DFT results

An O atom (neighbours Ga at 1.80 Å (which has 4 O), Zn at 1.91 Å (4 O), Zn at 1.91 Å (4 O); 3.32 Å from the defect) at an O vacancy (charge +2; the missing O was bonded to 1 Ga and 2 Zn; nearest metals Zn at 2.5 Å, Zn at 2.5 Å, Ga at 2.8 Å, Ga at 3.1 Å and Ga at 3.4 Å) in a-Ga-Zn-O (cation ratio Ga:Zn = 1:1) (convolved with a 1 eV broadening function, energies calibrated on the observed peak of ZnO) was studied in LAK with a full core hole on r2SCAN geometries (remark: such values missed their lab check; a learned potential made the glass; includes a lasting rearrangement of the glass), where its X-ray absorption onset E_onset at the O K edge (0.25 Mb criterion) equals 532.04 eV, its O K-edge absorption centroid position in the 528–548 eV window equals 538.50 eV, its energy position of peak 1 of 3 in the O K-edge X-ray absorption near-edge structure equals 534.9 eV, its energy of the 2nd of 3 peaks in the O K-edge XANES equals 537.5 eV and its photon energy at the 3rd of 3 O K-edge absorption maxima equals 543.0 eV. O diffusion along the Σ7 (321)[-111] symmetric tilt grain boundary in fcc Au was studied in DFT-r2SCAN (remark: this method missed its lab check), where its Q ∥ [-111] (incl. any defect formation) equals 0.29 eV, its Q ∥ [1-45] (incl. any defect formation) equals 0.43 eV, its minimum activation energy over directions, referenced to bulk diffusion equals -0.28 eV and its ΔQ + E_seg for the direction of lowest activation energy, with ΔQ = Qgb − Q_bulk equals -0.66 eV. Within RPBE//rev-vdW-DF2, the decomposition of RhCl3* to RhCl2* + Cl* over Al/Rh-terminated RhAl(110) in the presence of coadsorbed CH3 (7.9 nm⁻²) (lateral cell area: 1.01 nm²) (remark: an adsorbed state may be short-lived; the reactant is unbound in this method, so this means little) is found to have an ETS − EIS, with the adsorbed reactant as initial state of 0.27 eV. Within PBEsol on HSE06 geometries, the nitrogen interstitial (N_i) in wurtzite zinc oxide [P6_3mc] (charge 0, spin 1/2, about Cs symmetry, nucleus: Zn with 1 N at 1.93 Å and 3 O at 1.96 to 1.97 Å, 1.93 Å from the atom with the most spin) (remark: the isotropic part lacks core polarization) is found to have a ⁶⁷Zn isotropic hyperfine interaction A_iso of -24.5 MHz and an axial component (A∥ − A_iso)/2 of the ⁶⁷Zn hyperfine tensor of -1.66 MHz.